Calculated properties

Mg2RuO4 (space group No. 91), double counting: following, bands: r2scan, kelvin: 600 by r2SCAN+DMFT at 600 K → magnetic ions' share of the states at the poorer edge of the gap by DMFT, taken as 0 if there is no gap or a wide band sets it 76 %
Pr3Co3Ga (space group No. 63) by r2SCAN+DMFT at 600 K with a fixed double counting (remark: 4f levels left out) → magnetic ions' share of the states at the poorer edge of the gap by DMFT, taken as 0 if there is no gap or a wide band sets it 0.00 %
A15 Nb3Pt (space group No. 223) by PBEsol+DMFT at 600 K with a fixed double counting → magnetic ions' share of the states at the poorer edge of the gap by DMFT, taken as 0 if there is no gap or a wide band sets it 0.00 %
TlCr3S5 (space group C2/m) by PBEsol+DMFT at 600 K with a fixed double counting → magnetic ions' share of the states at the poorer edge of the gap by DMFT, taken as 0 if there is no gap or a wide band sets it 46 %